r²SCAN ΔSCF with a full core hole gives the H2N–Si–Si(CH2)–Br surface dimer under +2% strain a N 1s BE shift of -0.39 eV. PBEsol predicts that Si: the Si(001) surface with 2 P and 4 H added, structure 24c4f8 has an E − E_initial of -0.42 eV. PBEsol barriers and modes in the five-frequency model gives Si dissolved in Al at 155°C under +0.7 GPa (remark: positive pressure is hydrostatic tension) a base-10 logarithm of the solute diffusivity D in cm²/s of -16.41. r²SCAN+rVV10 predicts that trigonal PbSi2O6 [#162] has a volume of 9.6 A^3/atom. r²SCAN+rVV10 gives hexagonal CaZnOS (calcium zinc oxysulfide) [#186] a net magnetization of 0.00 Bohr magnetons per atom. r²SCAN gives Na2LiYH6 [P21/c] a ρ of 1.85 g/cm3, an E_hull (compound itself excluded from the hull) of 185 meV/atom and a cohesive energy per atom of 2.50 eV per atom. r²SCAN+rVV10 gives orthorhombic SrTiO3 (strontium titanium oxide) [#63] a ΔE_f of -3.44 eV per atom. Measurements on SrTiO3 (cubic, Pm-3m) find a formation enthalpy of -1670.7 kJ/mol (298 K). r²SCAN predicts that tetragonal TmNiBC [#129] has a ΔE_f of -0.66 eV per atom. r²SCAN+D4 gives rhombohedral AlGeS(0001) [#166] an ionisation energy of 4.07 eV. r²SCAN+rVV10 predicts that VS [Pmmn] has a ρ of 4.39 g/cm3, an E_hull (compound itself excluded from the hull) of 112 meV/atom and a cohesive energy per atom of 5.23 eV per atom. Measurements on VS (phase not stated) find a density of 4.89 g/cm³ (specific gravity). GGA-PBE gives 1T-zirconium ditelluride [#164] a volume of 32.2 A^3/atom. RPBE predicts that the (210) surface of NiPtGe [Pnma] has an O adsorption energy (RPBE) of 1.12 eV.